Computed values

amorphous Ga-Zn oxide (Ga:Zn = 1:1), O atom (neighbours Ga at 1.89 Å (which has 3 O), Ga at 1.90 Å (4 O), Zn at 1.95 Å (4 O); 3.06 Å from the defect) at an O vacancy with one H 3.2 Å away (charge 0; as H on metal; the missing O was bonded to 2 Ga and 1 Zn; the metals nearest to the vacant site are Ga at 1.6 Å, Zn at 1.7 Å, Zn at 2.6 Å, Ga at 3.1 Å and Ga at 3.2 Å) by r2SCAN (remark: not checked against measurements; a learned potential made the glass; this form is never the stable one in HSE06) => isotropic ¹⁷O hyperfine coupling -38.2 MHz, principal ¹⁷O hyperfine value (smallest in size) -28.0 MHz, principal ¹⁷O hyperfine value (middle in size) -28.1 MHz, principal ¹⁷O hyperfine value (largest in size) -58.4 MHz